DFT results

optB86b-vdW run on VMoS3Se in Pmm2, substitutional P impurity at the S site (site 2 of 3), 1 of 12 replaced finished: density of states within about 0.4 eV of the Fermi level = 0.450 states/eV per atom
PBEsol run on AlHf2Ge4 in P-4m2, substitutional Zn impurity at the Al site, 12.5% Zn doping finished: density of states within about 0.4 eV of the Fermi level = 0.268 states/eV per atom
vdW-DF3-opt1 run on Ag3Li4 in I4/mmm finished: density of states within about 0.4 eV of the Fermi level = 0.313 states/eV per atom
LDA run on AlAu3Y4 in Pmm2, neutral Au antisite on the Y site (next to 4 Al and 3 Au), 32-atom simulation cell finished: density of states within about 0.4 eV of the Fermi level = 0.808 states/eV per atom
LDA run on AuRh3Y2 in R-3m finished: density of states within about 0.4 eV of the Fermi level = 0.806 states/eV per atom
LDA run on rock-salt ScS in Fm-3m, Se substituting for S, 12.5% Se finished: density of states within about 0.4 eV of the Fermi level = 0.485 states/eV per atom
PBEsol run on triplatinum tetroxide (Pt3O4) in Pm-3n finished: density of states within about 0.4 eV of the Fermi level = 0.699 states/eV per atom
LDA run on Al2PbGaPt12 in I4/mmm finished: density of states within about 0.4 eV of the Fermi level = 0.557 states/eV per atom
HISS run on Ni5CuTe8 in I-4m2, substitutional Zn impurity at the Ni site (4-fold site), 1 of 10 replaced finished: density of states within about 0.4 eV of the Fermi level = 0.468 states/eV per atom
SCAN+rVV10 run on Cu4IrNb in F-43m finished: density of states within about 0.4 eV of the Fermi level = 0.309 states/eV per atom
HSE06 run on NbZr2Hf2N5 in C2, substitutional W impurity at the Zr site (site 1 of 2), 1 of 6 replaced finished: density of states within about 0.4 eV of the Fermi level = 0.246 states/eV per atom
r2SCAN run on Ca4Al3Si in Pmm2, neutral Al-on-Si antisite, 32-atom cell finished: density of states within about 0.4 eV of the Fermi level = 0.571 states/eV per atom
r2SCAN run on IrTa in Pmma, substitutional W impurity at the Ir site (site 1 of 2), 1 of 12 replaced finished: density of states within about 0.4 eV of the Fermi level = 0.729 states/eV per atom
r2SCAN+rVV10+SOC run on Ga2InRuSc4 in R-3m, neutral Ru vacancy, 32-atom simulation cell finished: density of states within about 0.4 eV of the Fermi level = 0.428 states/eV per atom
LDA run on Ba4GeP in P4/mmm finished: density of states within about 0.4 eV of the Fermi level = 0.907 states/eV per atom
vdW-DF run on Sn2La6NO in Fm-3m, substitutional Ga impurity at the Sn site, 1 of 8 replaced finished: density of states within about 0.4 eV of the Fermi level = 0.761 states/eV per atom